Calculated properties

[optB88-vdW] ZnHg2Mg3Te6 (P3m1) (remark: doubtful: it includes the strain energy of another functional's geometry): formation energy from the elements = -0.55 eV/atom
[PET-OMAD-S (machine-learned potential)] TaNb2AsBi2 (Imm2): formation energy from the elements = 0.03 eV/atom
[MACE-MPA-0 (machine-learned potential)] MgK2GeS4 (I-42m): formation energy from the elements = -1.04 eV/atom
[PET-OMAD-S (machine-learned potential)] Zn3MgSTeSe2 (Pmm2): formation energy from the elements = -0.73 eV/atom
[DFT (PBEsol)] Ta3N (P-6m2): formation energy from the elements = -0.50 eV/atom
[DFT (r2SCAN)] Cu4CdCa (F-43m): formation energy from the elements = -0.13 eV/atom
[PET-MAD-S 1.6+D3(BJ) (machine-learned potential)] Sn5PbAs6 (Cm): formation energy from the elements = -0.03 eV/atom
[WC] ZrBa2S2Se2 (I4/mmm) (remark: doubtful: it includes the strain energy of another functional's geometry): formation energy from the elements = -1.93 eV/atom
[DFT (PBEsol)] Na3YO3 (Pm-3m): formation energy from the elements = -2.17 eV/atom
[GAM] Al2In3P2Sb3 (R3m): formation energy from the elements = 0.18 eV/atom
[MACE-MPA-0 (machine-learned potential)] RhBa (P6_3/mmc): formation energy from the elements = -0.12 eV/atom
[DFT (PBEsol)] PbSn3Mg2As4 (Pm): formation energy from the elements = -0.23 eV/atom
[DFT (LDA)] SnSi2Ge (Cm): formation energy from the elements = 0.09 eV/atom
[DFT (PBEsol)] Ag2Cu2Ca (I4/mmm): formation energy from the elements = -0.04 eV/atom
[hybrid DFT (HSE06)] In2CH2 (P-3m1): formation energy from the elements = 0.66 eV/atom
[RPA@r2SCAN] AuGeAs (P3m1) (remark: doubtful: it includes the strain energy of another functional's geometry): formation energy from the elements = 0.20 eV/atom